Simulation summary

CaCdSi (P63/mmc) | r2SCAN meta-GGA | density: 4.27 g/cm³ | cohesive energy: 3.02 eV/atom | states at Fermi level: 0.055 per eV per atom
Rb$_{2}$B$_{4}$N$_{4}$S (P6$_{3}$/mmc) | r2SCAN meta-GGA | density: 2.43 g/cm³ | energy above competing phases: 44 meV/atom | cohesive energy: 5.69 eV/atom
Pb$_{2}$PdCl$_{6}$ (C2/m) | r2SCAN meta-GGA | density: 4.88 g/cm³ | energy above competing phases: 31 meV/atom | cohesive energy: 3.07 eV/atom
CsLa$_{5}$H$_{5}$S$_{4}$ (R3m) | r2SCAN meta-GGA | density: 4.89 g/cm³ | cohesive energy: 4.46 eV/atom | states at Fermi level: 0.146 per eV per atom
SrMg$_{2}$N$_{2}$ (P-3m1) | r2SCAN meta-GGA | density: 3.80 g/cm³ | energy above competing phases: -30 meV/atom | cohesive energy: 3.83 eV/atom
Na2Pd2Ag (Immm) | r2SCAN meta-GGA | density: 5.84 g/cm³ | cohesive energy: 2.68 eV/atom | states at Fermi level: 0.28 per eV per atom
Zr6Au2O (P21/c) | r2SCAN meta-GGA | density: 9.05 g/cm³ | energy above competing phases: 30 meV/atom | cohesive energy: 5.81 eV/atom | states at Fermi level: 0.75 per eV per atom
La$_{2}$RhPtH (Amm2) | r2SCAN+rVV10 | density: 9.71 g/cm³ | energy above competing phases: 27 meV/atom | cohesive energy: 5.46 eV/atom | states at Fermi level: 0.46 per eV per atom
lithium titanium oxyphosphate (Pna2$_{1}$) | r2SCAN meta-GGA | density: 2.61 g/cm³ | energy above competing phases: 60 meV/atom | cohesive energy: 5.76 eV/atom
EuAl$_{2}$Ge$_{2}$ (P-3m1) | r2SCAN+rVV10 | density: 5.33 g/cm³ | energy above competing phases: -85 meV/atom | cohesive energy: 4.12 eV/atom | states at Fermi level: 0.28 per eV per atom
SrAuBi (P6$_{3}$mc) | r2SCAN+rVV10 | density: 9.37 g/cm³ | energy above competing phases: -67 meV/atom | cohesive energy: 3.60 eV/atom | states at Fermi level: 0.03 per eV per atom
Ba$_{2}$Ru (Fm-3m) | DFT (PBE) | density: 5.95 g/cm³ | cohesive energy: 3.07 eV/atom | states at Fermi level: 0.30 per eV per atom
PtSi$_{39}$ (I-4) | r2SCANh | density: 2.68 g/cm³
1T-platinum(IV) selenide (P-3m1) | r2SCAN+rVV10 | density: 9.23 g/cm³ | energy above competing phases: -106 meV/atom | cohesive energy: 4.28 eV/atom | states at Fermi level: 0.08 per eV per atom; vs lab value: density 9.53 g/cm³
LaCoGa2Ge (I4mm) | r2SCAN meta-GGA | density: 7.24 g/cm³ | energy above competing phases: 47 meV/atom | cohesive energy: 4.19 eV/atom | states at Fermi level: 0.59 per eV per atom
HfCu$_{2}$Si$_{2}$ (P4/nmm) | r2SCAN meta-GGA | density: 8.51 g/cm³ | energy above competing phases: 102 meV/atom | cohesive energy: 5.01 eV/atom | states at Fermi level: 0.14 per eV per atom
calcium tin oxide (R3c) | r2SCAN+rVV10 | density: 5.48 g/cm³ | energy above competing phases: 30 meV/atom | cohesive energy: 5.39 eV/atom; vs lab value: CaSnO3 (perovskite type, Pnma): density 5.572 g/cm³ (X-ray cell volume)
Pb$_{3}$Mg$_{4}$TiO$_{12}$ (Pbca) | r2SCAN+rVV10 | density: 6.68 g/cm³ | energy above competing phases: 52 meV/atom | cohesive energy: 4.94 eV/atom
Mg$_{4}$Te$_{3}$Se (P-4m2) | r2SCAN+rVV10 | density: 3.70 g/cm³ | energy above competing phases: 19 meV/atom | cohesive energy: 3.31 eV/atom
LiAgO$_{2}$ (P4/mbm) | r2SCAN meta-GGA | density: 5.36 g/cm³ | energy above competing phases: 81 meV/atom | cohesive energy: 3.34 eV/atom
ScRu$_{2}$Sb (Fm-3m) | r2SCAN+rVV10 | density: 9.68 g/cm³ | energy above competing phases: -109 meV/atom | cohesive energy: 5.77 eV/atom | states at Fermi level: 0.04 per eV per atom
CsZrSnF$_{7}$ (P-1) | r2SCAN meta-GGA | density: 4.38 g/cm³ | cohesive energy: 4.96 eV/atom
sodium lanthanum oxide (I4$_{1}$/amd) | r2SCAN meta-GGA | density: 4.91 g/cm³ | energy above competing phases: -68 meV/atom | cohesive energy: 5.56 eV/atom
LaPd2Pb (Pmma) | r2SCAN+rVV10 | density: 10.21 g/cm³ | energy above competing phases: 13 meV/atom | cohesive energy: 4.82 eV/atom | states at Fermi level: 0.52 per eV per atom